Computed values

formula, symmetry, case, theory, remark, result
Si(100)-(2×1) passivated with one H per dimer atom (two per dimer), -, "etch step (*Ge)(*Si)(*SiH)SiF + HF(g) → (*Si)(*SiH)SiF2 + *GeH (HF breaking the Si-Ge back bond; Ge in place of one of the site's Si neighbours), 1.18 nm² cell", r2SCAN+rVV10, -, "zero-point correction to the activation barrier from the adsorbed state -0.11 eV; ZPE correction to the transition-state energy (vs. separated reactants) -0.05 eV; zero-point correction to the adsorption energy before reaction 0.07 eV; zero-point correction to ΔEr, infinitely separated reactants to product 0.01 eV"
0.5 ML O(3-fold hollow)/Mo(110)-(2×1), -, "Al atom (bonded to 3 Cl, and to O of the surface) of intact adsorbed AlCl3, coverage 0.89 per nm²", PBEsol ΔSCF on r2SCAN+rVV10 geometries, "its lab check passed, but had no case like this; its calibration, in a metal, may not carry over; at best metastable, as a reacted form is lower", BE(Al 2p3/2) relative to the Fermi edge with single-line experimental calibration 74.82 eV
alpha-alumina, -, "Mo substitutional on Al (MoAl), charge +3, no free-carrier scattering, 1e20 defects/cm³", HSE06 (partly with r2SCAN force constants) + T-matrix and Boltzmann transport, the same calculation in r2SCAN missed its lab check on dopants that give free carriers; the defect's scattering is probably a little low; may not be converged in the phonon mesh, lattice thermal conductivity perpendicular to the c axis at room temperature 24.7 W m-1 K-1; c-axis lattice thermal conductivity κL at room temperature 25.7 W m-1 K-1
Mn at the Σ5 (210)[001] symmetric tilt grain boundary in fcc Rh, -, "substituting for Rh, 1.24 solute atoms per nm²", PBEsol + Landauer transport, the same calculation in r2SCAN missed its lab check on pure metals' clean boundaries; what a magnetic solute adds depends strongly on the functional; may not be converged, "spin-up resistance-area product 0.693 fΩ m²; specific resistance, ↓ spin channel only 0.735 fΩ m²"
oxygen vacancy in amorphous In–Ga–Zn–O (In:Ga:Zn = 1:4:1), -, mean over O sites bonded to 1 In + 3 Ga, DFT (r2SCAN), a learned potential made the glass; not checked against measurements, "energy relative to the mean O site, charge state +2 -0.23 eV"
Ca-doped polar orthorhombic ZrO₂ (Pca2₁) with Ca on 3.12% of cation sites and charge-compensating vacancies on 1.56% of O sites, -, "(111) film at +1% biaxial strain, one quasi-random Zr31CaO63 cell, uniform polarization reversal with the polar and spacer layers swapping roles", DFT (r2SCAN), not checked against measurements, ferroelectric switching energy barrier 35.4 meV per formula unit; energy difference between the reversed and initial states at fixed dopant positions 14.1 meV per formula unit; Psp (half the switching charge along c) 45.0 μC cm⁻²
rock-salt-structured MgO with Mg-site Be substitution (1 in 16 f.u.), -, "(001) film at +1% biaxial strain, space group Cm", r2SCAN+rVV10, not checked against measurements, relative contribution of O orbitals to the VB edge 0.98; O contribution to the conduction band minimum 0.50; Mg contribution to the conduction band minimum 0.43; Be contribution to the conduction band minimum 0.07
monoclinic Al₈Mo₃, C2/m, "0.2 at.% excess Al, cell with β = 101°", PBEsol + dilute-defect thermodynamics, the same calculation in r2SCAN missed its lab check on diffusion in compounds; a lower path may exist, "sum of effective vacancy formation and migration energies for Mo vacancy diffusion along b at 300 °C 3.96 eV; effective activation energy for diffusion along b via the Al antisite-vacancy pair at 300 °C (formation + migration) 3.95 eV; effective activation energy for diffusion along b via the Mo antisite-vacancy pair at 300 °C (formation + migration) 6.76 eV; effective diffusion activation energy parallel to b at 300 °C, divacancy mechanism, including formation and migration terms 5.27 eV; effective activation energy for diffusion via Mo interstitials along the b axis at 300 °C (formation + migration) 7.45 eV"
low-density amorphous structure of InGaZnO₄ at 4.75 grams per cubic centimetre, -, "O atom (bonded to 1 In, 1 Ga and 2 Zn at 1.87 to 2.23 Å), defect-free, quenched sample 1", LAK on r2SCAN geometries, such values missed their lab check; a learned potential made the glass, nuclear quadrupole coupling constant C_Q of ¹⁷O 3.11 MHz
amorphous InGaZnO_x (In/Ga/Zn molar ratio 2/2/1), -, "O atom (bonded to 1 In and 2 Ga at 1.85 to 2.05 Å), defect-free, quenched sample 8", r2SCAN with semicore states, such values missed their lab check; a learned potential made the glass, nuclear quadrupole coupling constant C_Q of ¹⁷O 4.73 MHz
Cu3Au-type HfRh₃, -, r2SCAN structure, r2SCAN+SOC + Boltzmann transport with a constant mean free path, not checked against measurements, transverse orbital magnetoresistance Δρ/ρ at Bλ = 100 T nm (averaged over three axes) 0.30 %; transverse orbital magnetoresistance Δρ/ρ at Bλ = 1000 T nm (averaged over three axes) 17 %; orbital LMR at B × MFP = 100 T nm (mean of three axes) 0.089 %; orbital LMR at B × MFP = 1000 T nm (mean of three axes) 2.9 %
bulk InF3, R-3c, etch reaction InF3(s) + TMEDA(g) → InF3(TMEDA)(g) (TMEDA = tetramethylethylenediamine), rev-vdW-DF2//r2SCAN+rVV10, only r2SCAN+rVV10 has a lab check's verdict, energy of the overall reaction per atom removed 0.72 eV